First-principles data

According to ωB97X-D3(BJ), the gas-phase reaction Ru(C2H5)Cp(CO) + C6H5OH → RuH(OC6H5)(C2H5)Cp(CO) (second reactant: a molecular model of a phenolic hydroxyl; surface modeled: an oxidised carbon mask, or a resist) has an activation entropy at 298 K and 1 bar (from separated reactants, singlet path) of -186.2 J/(mol K) and a zero-point contribution to the activation enthalpy (from separated reactants, singlet path) of -4.1 kJ/mol.

At the GGA-PBEsol level, Sc-doped zinc-blende AlN (25% of cations replaced) (stress-free, one quasi-random Al36Sc12N48 cell) (remark: not checked against measurements) shows an energy relative to the wurtzite phase of 103.2 meV per formula unit.

At the rev-vdW-DF2 level, CH2CH adsorbed on Al/Co-terminated CoAl(110) (remark: this method missed its lab check) shows a formation energy (against CH4(g) and H2(g)) of 1.49 eV.

At the r2SCAN ΔSCF on HSE06 geometries level, a C atom (bonded to 1 H at 1.08 Å and 3 Si at 1.86 to 1.87 Å; bonded to the added H; 3.9 Å into the 4H-SiC from the interface) at a Si vacancy with added 4 H (charge 0; 1.9 Å into the 4H-SiC from the interface) in a stack of SiO2/4H-SiC(11-20) structure after nitridation (remark: atoms' shifts narrowly missed their lab check; one small model of the interface) shows a core-level C 1s binding-energy shift (relative to the same atom without the defect) of 0.03 eV.

At the r2SCAN on r2SCAN+rVV10 geometries level, a Si atom (in C3H9OSi; bonded to O and 2 C, and to O of the surface) of the adsorbed product of the step O-SiMe3* + H2O2 → O-SiMe2(OMe)* + H2O (earlier: SiMe3(NMe2) binds at O-H and loses NMe2 as HNMe2) on α-cristobalite SiO2(101) slab with single (Q3) silanols at a coverage of 4.9 nm⁻² (coverage 0.61 per nm²) (remark: the product may have lower forms) shows a Bader charge of Si (ground state) of 3.01 e, a Bader charge of Si (with the core hole, counting its charge) of 2.57 e and an adsorbate's gain of Bader electrons with the core hole (which overstates the charge transfer) of 0.20.

At the optB88-vdW//PBE0-D3(BJ) level, the gas-phase reaction MoH2Cp2 → MoH2Cp + Cp (remark: not checked against measurements; a ground state's spin is unsure) shows a reaction enthalpy at 298 K of 495.9 kJ/mol.

According to B3LYP-D4/C-PCM, the first transition state in the aqueous cleavage of the Si-O bond of SiF3-OH by OH⁻ (3 further explicit waters, etchant at 1 mol/L, associative path; at this point: Si-O forms and 2 H transfers) has a Si-O distance (bond to the leaving group) of 1.599 Å, a magnitude of the imaginary frequency of 835 cm-1, a Si-O distance (forming bond) of 2.022 Å and an angle between the forming bond and the bond to the leaving group of 90 degrees.

According to HSE06 on r2SCAN geometries, an O atom (bonded to 2 In and 1 Ga; to 2 In, 1 Ga and 1 Zn without the defect; 2.57 Å from the defect) at an O vacancy (charge 0; the missing O was bonded to 2 In, 1 Ga and 1 Zn; nearest metals Ga at 1.6 Å, Zn at 1.7 Å, In at 2.5 Å, In at 3.2 Å and Ga at 3.8 Å) in underdense amorphous InGaZnO4 of density 5.24 g/cm³ (remark: such values missed their lab check; a learned potential made the glass) has a quadrupole coupling C_Q of ¹⁷O of 4.20 MHz.

At the r2SCAN+rVV10//rev-vdW-DF2 level, Al(N(CH3)2)2Br adsorbed on the Al-terminated Al3Ta(110) surface (remark: the same calculation in rev-vdW-DF2 missed its lab check on binding energies) shows a harmonic free energy of adsorption at 10 Pa (200 °C) of -1.75 eV, a harmonic free energy of adsorption at 10 Pa (300 °C) of -1.43 eV and a harmonic free energy of adsorption at 10 Pa (400 °C) of -1.11 eV.

At the LAK on r2SCAN geometries level, a Ga atom (bonded to 4 O; 2.72 Å from the defect) at interstitial H (charge -1; as a hydroxyl; nearest metals Ga at 2.5 Å, Ga at 2.5 Å, Ga at 2.7 Å, Ga at 3.0 Å and Ga at 3.1 Å) in In-Ga-O in the amorphous phase (In:Ga at. ratio 1:5) (remark: such values missed their lab check; a learned potential made the glass; metals trap two of the electrons, and in HSE06 such forms are almost never as stable as charge +1; includes a lasting rearrangement of the glass) shows a quadrupole coupling C_Q of ⁷¹Ga of 20.4 MHz.

According to r2SCAN-D4//PBE0-D3(BJ), the gas-phase reaction Sc(OEt)3 + H2O → Sc(OH)(OEt)2 + EtOH (remark: not checked against measurements; the saddle lies below the separated products; the reactants first form a complex; the barrier from the reactants' complex may be much higher) has an activation enthalpy at 298 K (one step, from separated reactants) of -77.8 kJ/mol.

According to r2SCAN-D4//PBE0-D3(BJ), the gas-phase reaction ZnCl2(CO) → ZnCl2 + CO (remark: not checked against measurements) has a bond dissociation enthalpy at 298 K of 17.9 kJ/mol.

At the RPBE level, Ir(111) with adsorbed CH2 and no other surface species or termination layer (coverage 0.98 per nm², reacted: split into CH (on Ir) and H (on Ir), 1 C-H bond opened) (remark: the same calculation in r2SCAN+rVV10 missed its lab check; other products may be lower) shows a reactive adsorption energy from the gas (negative if exothermic) of -4.40 eV.

According to rev-vdW-DF2, interstitial oxygen just below the aluminum-terminated (110) surface of Al3Ti (the most weakly bound atom of an adsorbed layer of 5.7 O atoms/nm² (4 per cell), with the others left on the surface, most stable site up to 2.15 Å deep) has a vibrational frequency of O in the fixed host (lowest of three modes) of 289 cm⁻¹, a vibrational frequency of O in the fixed host (middle of three modes) of 398 cm⁻¹ and a vibrational frequency of O in the fixed host (highest of three modes) of 595 cm⁻¹.

According to RPBE//rev-vdW-DF2, CH3CNCH3/RhSi(011) (MnP-type, Si-terminated, axes b < a < c) (remark: the same calculation in rev-vdW-DF2 missed its lab check) has a formation energy (against CH4(g), NH3(g) and H2(g)) of 3.50 eV.

According to rev-vdW-DF2, Al(CH3)Cp adsorbed on Al/Rh-terminated RhAl(110) (remark: this method missed its lab check) has a formation energy (against Al(s), CH4(g) and H2(g)) of 3.91 eV.

At the GGA-PBEsol level, NiAl (Pm-3m, no. 221) (in shear on (112) along [-1-11], other stresses relaxed) (remark: the same calculation in r2SCAN missed its lab check) shows an ideal shear strength (first peak of the true stress) of 8.33 GPa.

According to HSE, the nitrogen–vacancy complex (N_O–V_O) in hexagonal GeO2 (in the lowest form on its migration path) (remark: a rival form or path lies close; depends on the cell's size; not checked against measurements) has a relaxation volume (charge -1, Fermi level at the valence band top) of -11.4 Å³ and a relaxation volume (charge -1, Fermi level at the conduction band bottom) of -20.4 Å³.

According to ωB97M-V/SMD//B3LYP-D4, the Al-O bond-breaking reaction in wet etching of Al silicate by aqueous HF (cluster model Al(OH)2(H2O)-OSi(OH)3) (3 further explicit waters, etchant at 1 mol/L, a path on which the metal first binds the new group) (remark: this method missed its lab check; includes the metal's uptake of water; the metal may hold too few waters; forms with a further bridge, which can be much lower, were left out) has an electronic energy of the reactant complex relative to the separated reactants of -79.5 kJ/mol, an electronic energy of the first transition state relative to the separated reactants (Al-F forms and H transfer) of -59.3 kJ/mol, an electronic energy of the first intermediate relative to the separated reactants (with the bond whole and a new group other than water on the metal) of -120.0 kJ/mol, an electronic energy of the second transition state relative to the separated reactants (H transfer) of -82.2 kJ/mol, an electronic energy of the second intermediate relative to the separated reactants (with the bond whole and a new group other than water on the metal) of -94.4 kJ/mol and an electronic energy of the third transition state relative to the separated reactants (Al-O breaks) of -79.3 kJ/mol.

At the ωB97X-D3(BJ) level, gaseous HfCl3(OSiH3)⁺ (doublet, cation of: trichloro(siloxo)hafnium) shows a Hirshfeld charge on the Hf atom of 0.79 e, a Hirshfeld charge on each Cl atom of -0.11 e, a Hirshfeld charge on the siloxo ligand of 0.55 e, a Hirshfeld spin population on the Hf atom of 0.00, a Hirshfeld spin population on each Cl atom of 0.00 and a Hirshfeld spin population on the siloxo ligand of 0.99.

According to r2SCAN+rVV10//rev-vdW-DF2, SiH2I(ads) → SiH2(ads) + I(ads) on NiSi(010) (Ni/Si termination, b < a < c) (remark: the same calculation in rev-vdW-DF2 missed its lab check) has an activation barrier from the adsorbed reactant of 0.11 eV.

According to RPBE//rev-vdW-DF2, the reaction Al(CH3CH(CH2)CH3)(CH2CHCH2)* → Al(CH3CH(CH2)CH3)* + CH2CHCH2* on Al/Ir-terminated IrAl(110) has an activation barrier from the adsorbed reactant of 0.27 eV.

According to DD-r2SCAN, fluorine incorporated on the carbon sublattice (F_C) in 4H-SiC (on the quasi-cubic site of C, net spin 1 μB at charge 0 and 0 μB at charge -1, in a metastable form at charge -1) has a transition level above valence band (0/-1) of 3.30 eV and a transition level below conduction band (0/-1) of 0.20 eV.

According to harmonic transition-state theory on RPBE//rev-vdW-DF2, the conversion of Ta(NH3)Br3* to Ta(HBr)(NH2)Br2* on N-terminated ε-TaN(10-11) (remark: only an estimate, as no saddle converged) has a log10 of the forward rate constant in s⁻¹ (200 °C) of -5.4, a log10 of the forward rate constant in s⁻¹ (300 °C) of -2.3, a log10 of the forward rate constant in s⁻¹ (400 °C) of -0.1 and a log10 of the backward rate constant in s⁻¹ (300 °C) of 9.0.

At the r²SCAN level, an extra Y atom in hydrogenated amorphous silicon nitride (SiN:H) with 20% H (charge +1, mean over cells' lowest sites) (remark: the glass is a bond-switching model) shows a Bader charge of Y of 2.18 e and a net spin moment of 0 μB.

According to rev-vdW-DF2, the reaction acac* → CH3C(CH)O* + CH3CO* on Mo(110) (acac: acetylacetonate) (remark: this method missed its lab check) has an activation barrier from the adsorbed reactant of 0.47 eV.

According to PBE0-D3(BJ) on r2SCAN+rVV10 geometries, one Ne atom in a-BN with sp² hybridization (at one cell's bottleneck, in a ring of 9 B and 9 N atoms, centred 2.17 Å from the nearest atom of the undisturbed glass, closest contact Ne to N 2.36 Å) (remark: not checked against measurements; the glass is a bond-switching model) has a barrier to permeation (highest point of the easiest path through the glass, relative to the free gas) of 0.57 eV.

At the ωB97M-V//ωB97X-D3(BJ) level, gaseous ZnEt2(PMe3) (name: diethyl(trimethylphosphine)zinc) (remark: not checked against measurements; the ion is at best metastable) shows an anion vertical detachment energy (the anion is in loosely held pieces) of 0.26 eV.

According to ωB97M-V/SMD//B3LYP-D4, the wet-etch step in which HF in water breaks the Ga-N bond of the GaN cluster model Ga(OH)2(H2O)-NHGa(OH)2(H2O) (3 further explicit waters, etchant at 1 mol/L, a path on which the metal first binds the new group) (remark: this method missed its lab check; the metal has fewer neighbors than in many solids, so may react far more easily than its film; the metal may hold too few waters; ωB97M-V's barriers on metals are below measured ones; forms with a further bridge, which can be much lower, were left out) has a gas-phase electronic part of the Gibbs energy barrier at 25 °C of 80.6 kJ/mol, a continuum solvation part of the Gibbs energy barrier at 25 °C of -13.8 kJ/mol, a zero-point part of the Gibbs energy barrier at 25 °C of -12.1 kJ/mol, a thermal enthalpy part of the Gibbs energy barrier at 25 °C of -0.3 kJ/mol and an entropic (-TΔS) part of the Gibbs energy barrier at 25 °C of -1.2 kJ/mol.

According to r2SCAN-D4//ωB97X-D3(BJ), the gas-phase dissociative electron attachment e⁻ + WOF2 → WF2⁻ + O (remark: not checked against measurements; a ground state's spin is unsure) has a thermochemical threshold energy at 0 K of 6.84 eV.

According to r²SCAN, the recoil ejection of Br from the surface of (100)-oriented Si slab with a 2×1 reconstruction and every dimer atom singly terminated by Br (kick along the outward normal to the Br atom, which has 1 Br-Si bond to the surface and is outermost, 1.18 nm² cell at 0 K) (remark: this method missed its lab check on differences between elements' cohesive energies) has a frozen-atom removal energy (to take neutral Br far away with every atom frozen) of 3.53 eV.

According to r2SCAN ΔSCF on r2SCAN+rVV10 geometries, a C atom (bonded to 3 H and C) of intact adsorbed EtSH on clean C54-TiSi2(001) (coverage 0.64 per nm²) (remark: not checked against measurements; the thin slab distorts; the surface is metastable, as it has a lower form) has an initial-state part of the C 1s shift (relative to C bonded to 3 H and C in gaseous EtSH, after adding the adsorbate-free surface's work function) of 0.67 eV.